| compound | case | method | remark | result |
|---|---|---|---|---|
| clean (110) facet of RuAl | ordered monolayer of the sulfonic acid C4H10O3S (R-SO3H → RSO3* + ½ H2, R = butyl), molecular coverage 3.19 nm⁻², 2 per periodic cell | optB88-vdW on rev-vdW-DF2 geometries | this kind of calculation missed its lab check; r2SCAN+rVV10's magnetism here may be an artefact; such changes were mostly too negative; noisy by about 0.05 eV | work function shift ΔΦ on coating -2.01 eV |
| clean Ta(110) | ordered monolayer of the phosphonic acid C6H7O3P (R-PO(OH)2 → RPO3* + H2, R = phenyl), molecular coverage 5.21 nm⁻², 2 per periodic cell | BEEF-vdW on rev-vdW-DF2 geometries | this kind of calculation missed its lab check; such changes were mostly too negative | work function shift ΔΦ on coating -2.87 eV |
| clean W(110) | ordered monolayer of the thiol C18H38S (R-SH → RS* + ½ H2, R = octadecyl), molecular coverage 4.04 nm⁻², 2 per periodic cell | optB88-vdW on rev-vdW-DF2 geometries | this kind of calculation missed its lab check; such changes were mostly too negative; noisy by about 0.05 eV | work function shift ΔΦ on coating -2.13 eV |
| clean Ag(111) | ordered monolayer of the amine C18H39N (R-NH2 → RNH2*, R = octadecyl), molecular coverage 4.63 nm⁻², 1 per periodic cell | rev-vdW-DF2 | this kind of calculation missed its lab check; such changes were mostly too negative | work function shift ΔΦ on coating -2.45 eV |
| bare tetragonal SrTiO3(001), SrO-ended | ordered monolayer of the sulfonic acid C6H6O3S (R-SO3H → RSO3* + H*, R = phenyl, H* on a surface anion), molecular coverage 4.95 nm⁻², 3 per periodic cell | rev-vdW-DF2 | this kind of calculation missed its lab check; such changes were mostly too negative; includes a rearrangement of the surface | work function change upon coating (vacuum level shift, no band bending) 1.26 eV |
| clean wurtzite ZnO(10-10) slab | ordered monolayer of the carboxylic acid C8H8O2 (R-COOH → RCOO* + H*, R = benzyl, H* on a surface anion), molecular coverage 2.98 nm⁻², 1 per periodic cell | rev-vdW-DF2 | this kind of calculation missed its lab check; such changes were mostly too negative | work function change upon coating (vacuum level shift, no band bending) -0.83 eV |
| uncovered (110) surface of TiO2 with the rutile structure | ordered monolayer of the carboxylic acid C7HF5O2 (R-COOH → RCOO* + H*, R = pentafluorophenyl, H* on a surface anion), molecular coverage 3.49 nm⁻², 2 per periodic cell | r²SCAN+rVV10 on rev-vdW-DF2 geometries | this kind of calculation missed its lab check; sensitive to the slab's thickness; such changes were mostly too negative | work function change upon coating (vacuum level shift, no band bending) 0.05 eV |
| unpassivated (0001) face of hexagonal La2O3 | ordered monolayer of the thiol C18H38S (R-SH → RS* + H*, R = octadecyl, H* on a surface anion), molecular coverage 3.74 nm⁻², 2 per periodic cell | rev-vdW-DF2 | this kind of calculation missed its lab check; such changes were mostly too negative; includes a rearrangement of the surface | work function change upon coating (vacuum level shift, no band bending) -0.47 eV |
| clean Rh(111) | ordered monolayer of the alcohol C12H26O (R-OH → RO* + ½ H2, R = dodecyl), molecular coverage 4.02 nm⁻², 1 per periodic cell | optB88-vdW on rev-vdW-DF2 geometries | this kind of calculation missed its lab check; such changes were mostly too negative; noisy by about 0.05 eV | work function shift ΔΦ on coating -1.40 eV |
| clean (10-10) facet of AlN | ordered monolayer of the amine C8H19N (R-NH2 → RNH2*, R = octyl), molecular coverage 2.59 nm⁻², 2 per periodic cell | optB88-vdW on rev-vdW-DF2 geometries | this kind of calculation missed its lab check; such changes were mostly too negative; protons moved, so the layer isn't quite the equation's product | work function change upon coating (vacuum level shift, no band bending) -0.94 eV |
| bare Re(0001) | ordered monolayer of the thiol C4H10S (R-SH → RS* + ½ H2, R = butyl), 3.81 molecules per nm², 1 per cell | rev-vdW-DF2 | this kind of calculation missed its lab check; such changes were mostly too negative | work function shift ΔΦ on coating -2.13 eV |
| clean monoclinic ZrO2(001) | ordered monolayer of the amine C6H7N (R-NH2 → RNH2*, R = phenyl), molecular coverage 2.48 nm⁻², 2 per periodic cell | r²SCAN+rVV10 on rev-vdW-DF2 geometries | this kind of calculation missed its lab check; such changes were mostly too negative; the surface may rebuild to a lower form; includes a rearrangement of the surface | work function change upon coating (vacuum level shift, no band bending) -1.29 eV |